Computed values

compound & space group & system & functional & mean electron mass [m_e] & experiment \\
\hline
SiC & P63/mmc & using the GeC cell parameters & LDA & 0.12 & unstrained SiC (α, P63mc): electron mass 0.6 m_e (averaged effective mass) \\
Zr3Si3N8 & R3 & - & PBE & 0.96 & - \\
Ga5P3As2 & R3m & - & LDA & 0.05 & - \\
Cd3Zn2S3Se2 & Cm & +2.25% uniaxial strain along [001], other dimensions held & PBEsol & 0.10 & - \\